## a-InGaZnO4 (low density, 5.24 g/cc), O atom (bonded to 1 In, 1 Ga and 2 Zn; 2.94 Å from the defect) at an O vacancy holding one H (charge -1; as H on metal; the missing O was bonded to 1 Ga and 2 Zn; nearest metals Zn at 1.6 Å, Ga at 1.7 Å, Zn at 2.1 Å, Zn at 2.8 Å and Zn at 3.7 Å)
LAK on r2SCAN geometries results
remark: such values missed their lab check; a learned potential made the glass; it may ionize in a larger cell; metals trap two of the electrons, and in HSE06 such forms are almost never as stable as charge +1; the sign means little, as η is near 1
electric quadrupole coupling constant C_Q of the O-17 nucleus: 3.30 MHz

## the reaction CH2COH* → CHCOH* + H* on Rh(111)
rev-vdW-DF2 results
r(C···H) of the scissile bond in the transition structure: 1.52 Å
absolute value of the transition-state imaginary frequency, frozen slab: 782 1/cm
transition-state net Bader charge of the adsorbate: -0.16 e
ΔZPE‡ (forward): -0.11 eV

## amorphous In-Ga-Zn-O (In:Ga:Zn = 1:1:2), O atom (neighbours Ga at 1.82 Å (which has 4 O), In at 2.09 Å (5 O), In at 2.13 Å (5 O); 2.74 Å from the defect) at an O vacancy (charge +2; the missing O was bonded to 1 In and 2 Ga; nearest metals In at 2.2 Å, Ga at 3.0 Å, Ga at 3.0 Å, Zn at 3.1 Å and Ga at 3.4 Å), 1 eV broadening, energy scale calibrated to ZnO's measured peak
r2SCAN with a full core hole results
remark: such values missed their lab check; a learned potential made the glass
O K-edge onset energy (σ = 0.25 Mb): 531.44 eV
center of gravity of the O K-edge absorption from 528 to 548 eV: 538.34 eV
energy position of peak 1 of 3 in the O K-edge X-ray absorption near-edge structure: 533.1 eV
energy position of oxygen K-edge XANES peak 2 of 3: 538.4 eV
hν at O K-edge XAS peak 3 of 3: 540.4 eV

## PH3 on freestanding 1L-MoS2, coverage 0.72 per nm², intact
RPA@PBEsol//r2SCAN+rVV10 results
remark: not checked against measurements
adsorption energy, defined as E(adsorbate/surface) − E(surface) − E(free adsorbate): -0.14 eV

## reaction Zr(CH3NCH2)* → Zr* + CH3NCH2* on Si-terminated ZrSi2(021) (axes c < a < b)
r2SCAN+rVV10//rev-vdW-DF2 results
remark: this method puts whole depositions too far uphill
energy of reaction with all species adsorbed separately: 0.07 eV

## pseudomorphic Co on Ir(111), 3 monolayers
r2SCAN+rVV10 results
workfunction: 4.39 eV
closest film–substrate contact to Ir, first film layer: 2.59 Å
QTAIM (Bader) charge per atom of the first layer: 0.21 e
magnitude of the Hirshfeld spin population N↑ − N↓ per atom in the top layer: 2.01 μB
top-layer d-band center, ε_d − E_F: -1.87 eV

## initially bare Cu(110), after adsorbing 2.8 S per nm², removal of one surface atom as Cu(g), 0.72 nm² cell
r2SCAN+rVV10 results
remark: not checked against measurements; an upper bound
removal energy of the most easily removed site found, with surface species providing any ligands: 4.53 eV

## the gas-phase dissociation SnCl3(NHtBu) → SnCl3 + NHtBu
B2GP-PLYP-D3(BJ)//ωB97X-D3(BJ) results
remark: not checked against measurements
bond dissociation energy (BDE) at 0 K: 2.92 eV

## α-alumina (space group No. 167), vacancy-vacancy pair (V_O–V_Al), charge -1, atom: Al with 5 O at 1.74 to 2.04 Å, 2.1 Å from the defect
r2SCAN results
ground-state Bader charge of Al: 2.49 e
change in Al Bader charge relative to the perfect crystal: -0.02 e

## aqueous conversion of [BiF(OH)(H2O)3]⁺ (square pyramidal, singlet) to [BiF(OH)(H2O)4]⁺ (pentagonal pyramidal, singlet), balanced by liquid water
ωB97M-V/SMD//B3LYP-D4 with 12 explicit outer waters and a learned potential's vibrations results
remark: not checked against measurements; unsure by about 10 kJ/mol
standard ΔG at 25 °C: 6.0 kJ mol⁻¹

## gaseous SeHBr, name: bromohydridoselenium
ωB97M-V//ωB97X-D3(BJ) results
Br 4p contribution to the orbital occupied by the extra electron at the optimized anion geometry: 54 %
Se 4p contribution to the orbital occupied by the extra electron at the optimized anion geometry: 43 %
root-mean-square radius of the excess electron's orbital at the optimized anion geometry: 2.2 Å

## the gas-phase dissociative ionization e⁻ + CF3CHF → CF3CF⁺ + H + 2 e⁻, parent molecule: 1,2,2,2-tetrafluoroethyl radical
PBE0-D3(BJ)//ωB97X-D3(BJ) results
remark: not checked against measurements
E_th (thermochemical, 0 K): 14.45 eV

## amorphous In-Ga-Zn-O (In:Ga:Zn = 2:1:2), Zn atom (bonded to 4 O; 3.04 Å from the defect) at interstitial H (charge +1; as a hydroxyl; nearest metals In at 2.6 Å, In at 2.7 Å, Zn at 2.7 Å, Zn at 2.8 Å and Zn at 3.0 Å)
LAK on r2SCAN geometries results
remark: such values missed their lab check; a learned potential made the glass
nuclear quadrupole coupling constant C_Q of ⁶⁷Zn: -22.1 MHz

## rock salt magnesium oxide, Ba replacing Mg (Ba_Mg), neutral
r2SCAN + T-matrix and Boltzmann transport results
remark: this method missed its lab check
defect concentration giving Δκ_L/κ_L,0 = −10% at 300 K: 1.3e+19 per cm³
defect concentration giving Δκ_L/κ_L,0 = −50% at 300 K: 2e+20 per cm³

## Na + V system (two neutral atoms in free space), lowest electronic state found, head-on collision, by centre-of-mass energy
scalar-relativistic LDA results
remark: not checked against measurements
distance of closest approach at 1 eV: 1.890 Å
distance of closest approach at 3 eV: 1.661 Å
distance of closest approach at 10 eV: 1.376 Å
distance of closest approach at 30 eV: 1.135 Å
distance of closest approach at 100 eV: 0.853 Å
distance of closest approach at 300 eV: 0.604 Å

## monoclinic HfO2 (space group P21/c), C on O's site next to interstitial F, charge 0, spin 1/2, on the O site with 3 Hf at a mean 2.08 Å, about C1 symmetry, nucleus: O with 1 C at 1.44 Å and 3 Hf at 2.11 to 2.21 Å, 1.44 Å from the atom with the most spin
DD-PBE0 on HSE06 geometries results
remark: a lower, rearranged state exists
isotropic hyperfine interaction with the oxygen-17 nucleus: -14.5 MHz
b(¹⁷O) in A∥ = a + 2b: -18.0 MHz
C_Q(¹⁷O): -6.42 MHz
local spin population from Voronoi analysis: 0.105 electrons

## gaseous Ta(NEtMe)2, name: bis(ethylmethylamido)tantalum
r2SCAN-D4//ωB97X-D3(BJ) results
remark: not checked against measurements; a ground state's spin is unsure
first adiabatic ionization energy (cation relaxes to a rearranged structure): 5.33 eV
electron affinity E(optimized neutral) − E(optimized anion): 0.03 eV
E(neutral) − E(anion) at the anion's equilibrium geometry: 0.16 eV

## Ta(CH3O)(NH)* + H* → Ta(NH)* + CH3OH* on the N-terminated ε-TaN(10-11) surface
harmonic transition-state theory on rev-vdW-DF2 results
remark: this method missed its lab check on barriers; only an estimate, as no saddle converged
log10(k_f/s⁻¹) at 200 °C, per site at unit coverages: -13.5
log10(k_f/s⁻¹) at 300 °C, per site at unit coverages: -8.7
log10(k_f/s⁻¹) at 400 °C, per site at unit coverages: -5.4
log10 of the site-normalized backward rate constant in s⁻¹ at unit coverages, 300 °C: 10.1

## gaseous SiH3(nPr), name: propylsilane
B2GP-PLYP-D3(BJ)//ωB97X-D3(BJ) results
remark: not checked against measurements
vertical ionization energy: 10.64 eV
adiabatic ionization energy: 9.61 eV

## SiO2(101) (α-cristobalite, single SiOH: 4.9 nm⁻²), C atom (in CH5AlN; bonded to 3 H and Al) of the adsorbed product of the step O-AlMe2* + NH3 → O-AlMe(NH2)* + CH4 (earlier: AlMe3 monomer binds at O-H and loses Me as CH4), coverage 0.61 per nm²
r2SCAN ΔSCF on r2SCAN+rVV10 geometries results
remark: its lab check passed, but had no case like this; the product may have lower forms
C 1s BE (vs. E_vac of the adsorbate-free surface, one-point calibration to experiment): 289.04 eV

## H-covered Si0.5Ge0.5(100)-(2×1) in which both atoms of every dimer carry one H each, reaction Si-H* + Ru(tmm)(CO)3 → Si-Ru(CO)3(tmm·H)* (Ru(tmm)(CO)3 = tricarbonyl(trimethylenemethane)ruthenium), 1.22 nm² cell
ωB97M-V//r2SCAN+rVV10 results
remark: not checked against measurements; one random arrangement of the alloy
ΔE, separated reactants → adsorbed products: -0.97 eV

## β-silicon nitride, H-B pair (H_i–B_Si), net spin 1 μB at charge -1 and 0 μB at charge -2, in a metastable form at charge -1
DD-r2SCAN + one-dimensional multiphonon theory with HSE06 coupling results
remark: it has rearranged away from the named sites; one charge is never the lowest (negative U); the pair isn't bound at some charges; from an extrapolated curve; other routes probably dominate; such values missed their lab check badly, and real capture can be far faster
direct multiphonon hole capture cross-section at 300 K, charge state -2: 1.9e-18 cm²

## Mn + Ta system (two neutral atoms in free space), lowest electronic state found, spin-unrestricted
scalar-relativistic r2SCAN results
net unpaired electron count at an internuclear distance of 0.7 Å: 2
net unpaired electron count at an internuclear distance of 0.8 Å: 0.00
net unpaired electron count at an internuclear distance of 0.9 Å: 0.00
net unpaired electron count at an internuclear distance of 1 Å: 0.00
net unpaired electron count at an internuclear distance of 1.1 Å: 0.00
net unpaired electron count at an internuclear distance of 1.3 Å: 0.00

## gaseous ZnMe(OPh), name: methyl(phenoxo)zinc
binary-encounter-Bethe (BEB) theory on Hartree-Fock orbitals with an ωB97M-V threshold results
remark: not checked against measurements
Maxwell-averaged electron ionisation rate coefficient ⟨σv⟩ at T_e = 2 eV: 8.3e-16 m³/s
Maxwell-averaged electron ionisation rate coefficient ⟨σv⟩ at T_e = 3 eV: 5.1e-15 m³/s
Maxwell-averaged electron ionisation rate coefficient ⟨σv⟩ at T_e = 5 eV: 2.8e-14 m³/s
Maxwell-averaged electron ionisation rate coefficient ⟨σv⟩ at T_e = 10 eV: 1.3e-13 m³/s

## cyclo[C(C(C)(CH2))CCC(CH2)CHCH]* on Ru(10-15)
rev-vdW-DF2 results
minimum adsorbate–surface C–Ru distance: 1.98 Å
maximum C-C bond length within the adsorbate: 1.49 Å

## near-interfacial H_i defect in an a-HfO2/a-SiO2 stack, 0.5 Å into the amorphous SiO2 from interface 2, bonded to 1 O at charge +1, bonded to 1 Si at charge -1
r2SCAN results
remark: one site in one model; a metastable level in HSE06; the H stays a proton, with its electrons on the stack's own atoms; the same calculation in HSE06 missed its lab check
(0/-1) charge transition level above the VBM of amorphous HfO2: 1.74 eV

## Cl-passivated Ge(110), reaction SiCl2(g) + Cl* → SiCl3* (insertion in a surface bond) at a surface Ge atom, 1.36 nm² cell
ωB97M-V//r2SCAN+rVV10 results
remark: not checked against measurements; includes the strain of a crowded layer
activation barrier from the adsorbed state: 0.72 eV
saddle-point energy relative to the separated reactants: 0.31 eV
reverse activation energy: 1.86 eV
energetic span of the reaction path (largest rise from any state to a later one): 0.72 eV

## single Cu adatom on the Co(0001) surface alloy with 25 at.% Au in the outermost layer
RPBE results
remark: not checked against measurements; the added element's arrangement is assumed
hopping barrier along the easiest diffusion direction: 0.273 eV

## H-transfer step from adsorbed C2H6 to the Mo(110) surface, C2H6* → C2H5* + H*
optB88-vdW//rev-vdW-DF2 results
remark: not checked against measurements
energy of reaction with all species adsorbed separately: -0.60 eV

## Co_6 cluster on the clean TiN(100) surface, unreacted with the surface
r2SCAN+rVV10 results
remark: this method missed its lab check
energy of the heaped or upright form less the flat-lying form: -0.81 eV

## aqueous-phase ligand substitution [Cu(H2O)6]²⁺ + C3H6NO3⁻ → [Cu(C3H6NO3)(H2O)4]⁺ + 2 H2O, ligand, in any protonation state: L-serinate
ωB97M-V/SMD//B3LYP-D4 with 12 explicit outer waters results
remark: this method missed its lab check; the method's mean absolute error on like measurements is 1.8 log units
log K for binding at 25 °C: 10.7
standard Gibbs free energy change for the reaction at 25 °C: -61.2 kJ mol⁻¹

## AlN(0001) fully covered by NH2 and NH3 in a 3:1 ratio, one per top Al site, reaction N-H* + Mo(NtBu)2(NMe2)2 → N-Mo(NtBu)2(NMe2)* + HNMe2 (Mo(NtBu)2(NMe2)2 = bis(tert-butylimido)bis(dimethylamido)molybdenum), 1.00 nm² cell, gas at 10 Pa
transition-state theory on ωB97M-V//r2SCAN+rVV10 results
remark: r2SCAN+rVV10 missed its lab check on sticking probabilities; a lower path may exist; crowded by its periodic images; the polar slab has an unscreened field
Arrhenius parameter E_a for the rate constant from the adsorbed state at 250 °C: 1.19 eV
log10(k/s⁻¹) from the adsorbed state at 250 °C: -2.6